DFT results

Sc2Pd3Al [P-3m1, trigonal], Cd incorporated on the Al sublattice (Cd_Al), site fraction 1/8 by GAM (remark: doubtful: it includes the strain energy of another functional's geometry) → substitution energy 0.7 eV